L12 NbIr₃(111)/cubic LaCd(111) stack by r2SCAN+rVV10 -> work of separation W_sep 3.39 J/m^2, d_min (film–substrate) 2.77 angstrom, contact potential difference 1.78 eV
L12 CuAu₃(100)/fcc Cu(111) stack, lattice match 4 by r2SCAN+rVV10 -> work of separation W_sep 3.02 J/m^2, d_min (film–substrate) 2.39 angstrom, contact potential difference -0.00988 eV
perovskite GdGaO₃(110)/orthorhombic AlGaN₂(010) [wurtzite (10-10)] stack by r2SCAN+rVV10 -> work of separation W_sep 2.08 J/m^2, d_min (film–substrate) 1.87 angstrom, interfacial dipole energy -0.134 eV
Pbcm CaNb2O4(010) on P63mc ZnO(11-20) by r2SCAN+rVV10 -> work of separation W_sep 1.64 J/m^2, d_min (film–substrate) 2.08 angstrom, interfacial dipole energy -2.12 eV
rhombohedral NaLuS₂(101̄4)/perovskite YScO₃(001) stack by r2SCAN+rVV10 -> work of separation W_sep 1.09 J/m^2, d_min (film–substrate) 2.07 angstrom, interfacial dipole energy -0.105 eV
tetragonal Hf₃Te₂(001)/B₂₇-TiB(001) stack by r2SCAN+rVV10 -> work of separation W_sep 1.25 J/m^2, d_min (film–substrate) 2.59 angstrom, contact potential difference 0.369 eV
L21 Co₂FeAl(110)/cubic CoAl(110) stack by r2SCAN+rVV10 -> work of separation W_sep 5.56 J/m^2, d_min (film–substrate) 2.43 angstrom, contact potential difference -0.145 eV
L21 Co₂FeAl(100)/monoclinic Sr₂Ru₃O₁₀(101̄) stack by r2SCAN+rVV10 -> work of separation W_sep 4.65 J/m^2, d_min (film–substrate) 1.74 angstrom, contact potential difference -1.14 eV
rhombohedral Y₆WO₁₂(101̄1)/hexagonal BeO(112̄0) stack by r2SCAN+rVV10 -> work of separation W_sep 1.48 J/m^2, d_min (film–substrate) 1.62 angstrom, interfacial dipole energy -0.742 eV
Pm-3m Ti3InN(110) on P4/mbm Mo3B2(201) by r2SCAN+rVV10 -> work of separation W_sep 4.73 J/m^2, d_min (film–substrate) 2.23 angstrom, contact potential difference -1.28 eV
tetragonal MgF₂(101)/tetragonal Li₂CN₂(101) stack by r2SCAN+rVV10 -> work of separation W_sep 0.765 J/m^2, d_min (film–substrate) 1.82 angstrom, interfacial dipole energy 0.705 eV
CuPd(110) coating on SiO₂(100) (rutile type) by r2SCAN+rVV10 (remark: this method failed a lab check: a work of adhesion's change between two substrates) -> work of separation W_sep 0.430 J/m^2, work of adhesion (limited to the metal's work of cohesion) 0.429 J/m^2, contact angle 141 degrees